## GeS<sub>2</sub> (I4<sub>1</sub>/amd)
r2SCAN meta-GGA results
remark: without LO-TO splitting
highest phonon wavenumber at q = 0 (without LO–TO splitting): 438 1/cm

## Ag<sub>2</sub>AuGaF<sub>6</sub> (C2/m)
PET-MAD-S 1.6 (machine-learned potential) results
remark: without LO-TO splitting
highest phonon wavenumber at q = 0 (without LO–TO splitting): 548 1/cm

## BeIn<sub>2</sub>SnAs<sub>2</sub>P<sub>2</sub> (C2), P = 3 GPa
HISS+SOC results
remark: without LO-TO splitting
highest phonon wavenumber at q = 0 (without LO–TO splitting): 575 1/cm

## As<sub>2</sub>Se<sub>3</sub> (P-3m1), (0001) plane strained biaxially by +2.4%, remaining dimensions unchanged
optB86b-vdW results
remark: without LO-TO splitting
highest phonon wavenumber at q = 0 (without LO–TO splitting): 235 1/cm